formula & system & functional & remark & result \\
\hline
Σ31 (651)[-111] symmetric tilt grain boundary in CsCl-type RuAl & - & DFT (r2SCAN) & not checked against measurements & ideal work of separation 3.62 J/m^2 \\
asymmetric Σ3 (110)//(114) tilt boundary about [11̄0] in BCC W & - & DFT (PBEsol) & not checked against measurements & ideal work of separation 5.63 J/m^2 \\
Σ9 (111)/(-1-15)[1-10] asymmetric tilt grain boundary in diamond-cubic Ge & - & DFT (PBEsol) & not checked against measurements & ideal work of separation 1.65 J/m^2 \\
hcp Ru(0001) / 14.7 O atoms per nm² / CsCl-type NiAl(110) junction & stack given from the bottom up, 13/7 in-plane cell matching, maximum strain 1.1%, parallel close-packed rows & DFT (PBEsol) & the same calculation in r2SCAN missed its lab check; an idealized interface; the parted faces rebuild; a lower structure may exist & work of separation along the weakest cleavage plane 2.39 J/m^2 \\
Σ33 [11̄0](441) symmetric tilt boundary in IrAl (CsCl structure) & - & DFT (r2SCAN) & not checked against measurements & ideal work of separation 3.09 J/m^2 \\
two hcp ruthenium(101̄0) electrodes joined by 6.9 carbon atoms per square nanometre & stack given from the bottom upwards, close-packed rows aligned & DFT (r2SCAN) & this method missed its lab check; an idealized interface; it has moments that may be an artifact & work of separation along the weakest cleavage plane 5.03 J/m^2 \\
Σ9 [11̄0] (5 5 11)/(1 1 13) ATGB in fcc Al & - & DFT (PBEsol) & not checked against measurements; may depend on the cell's size & ideal work of separation 1.86 J/m^2 \\
the (21-33) twin boundary in hcp Ti & - & DFT (r2SCAN) & not checked against measurements; r2SCAN puts another bulk phase lower; a lower structure may exist; may depend on the cell's size; the boundary is a wide layer & ideal work of separation 3.47 J/m^2 \\
the (11-21) twin boundary in WC-type WC & - & RPBE & not checked against measurements & ideal work of separation 5.45 J/m^2 \\
Σ39 (111) twist grain boundary in diamond-cubic Si & - & DFT (r2SCAN) & not checked against measurements; the cut leaves faces that lie above the crystal's plain ones & ideal work of separation 2.69 J/m^2 \\
the CsCl-type NiAl(110) / 6.9 C atoms per nm² / CsCl-type NiAl(110) junction & listed from the bottom up, close-packed rows parallel & DFT (PBEsol) & the same calculation in r2SCAN missed its lab check; an idealized interface; a lower structure may exist & work of separation along the weakest cleavage plane 2.84 J/m^2 \\
Σ3 (110) twist grain boundary in fcc Rh & - & DFT (PBEsol) & not checked against measurements; the cut leaves faces that lie above the crystal's plain ones & ideal work of separation 4.73 J/m^2 \\